Task: estimate the r²SCAN with the RPA's correction result for a neutral vacant Ti site (Va_Ti) in TiRhCu₂ (I4/mmm).
Answer: RPA-corrected E_f(V_Ti) 2.34 eV